Simulation summary

FeSb2Se4(001) (C2/m), outermost layer Se, subsurface Sb, from the bulk band edges / r2SCAN+rVV10 / ionization potential 4.46 eV